Calculated properties

Within r2SCAN+rVV10, P6/mmm TaB2(10-12) grown on Pbcm PbO(100), lattice match 2 (remark: this method failed a lab check: work of separation) is found to have a work of separation W_sep of 1.17 J/m^2.
Cd4OS3 (No. 215) was studied in r2SCAN, where its shear elastic modulus equals 16 GPa and its elastic modulus (E) equals 44 GPa.